DFT results

compound  symmetry  theory  result
monoclinic InSb2S4Cl  C2/m  r²SCAN+rVV10  electric field gradient Vzz at In -8.19 ×10²¹ V/m²; (Vxx − Vyy)/Vzz at the In site 0.62; abs(CQ) for In 153 MHz; highest In NQR frequency 24.7 MHz; electric field gradient Vzz at Cl -7.03 ×10²¹ V/m²; (Vxx − Vyy)/Vzz at the Cl site 0.53
tetragonal Fe2Cu2Sr3O5S2  I4/mmm  r²SCAN  second-order elastic constant C11 185 GPa; second-order elastic constant C12 106 GPa; second-order elastic constant C13 67.5 GPa; second-order elastic constant C33 129 GPa; second-order elastic constant C44 56.2 GPa; second-order elastic constant C66 77.8 GPa